First-principles data

In-Zn-O in the amorphous phase (In:Zn at. ratio 1:5), O atom (bonded to 4 Zn; 3.13 Å from the defect) at an O vacancy (charge 0; the missing O was bonded to 2 In and 2 Zn; nearest metals In at 1.2 Å, Zn at 2.0 Å, In at 2.5 Å, Zn at 2.7 Å and Zn at 3.6 Å)
functional: LAK on r²SCAN geometries
remark: such values missed their lab check; a learned potential made the glass
quadrupole coupling C_Q of ¹⁷O: -1.82 MHz

amorphous In-Ga-Zn oxide (In:Ga:Zn = 1:2:1), O atom (bonded to 1 In, 1 Ga and 1 Zn; 3.43 Å from the defect) at an O vacancy holding one H (charge -1; as H on metal; the missing O was bonded to 2 In and 1 Ga; nearest metals Zn at 1.6 Å, Ga at 1.7 Å, In at 2.3 Å, In at 2.5 Å and In at 3.7 Å)
functional: r²SCAN
remark: such values missed their lab check; a learned potential made the glass; metals trap two of the electrons, and in HSE06 such forms are almost never as stable as charge +1
quadrupole coupling C_Q of ¹⁷O: 4.82 MHz
field-gradient asymmetry η: 0.45